Task: estimate the r2SCAN, with a whole hole result for Be6CH4Cl12 [I-43m] (element: Be, hole: whole).
Answer: first inflection point of the Be K-edge with a full core hole 117.7 eV, position of the lowest-energy peak in the beryllium K-edge X-ray absorption spectrum calculated with a full 1s core hole 118.0 eV, Be K-edge XANES first-peak cross section (full core hole) 28.18 Mb and position of the beryllium K-edge absorption maximum in the full core-hole (FCH) approximation 118.0 eV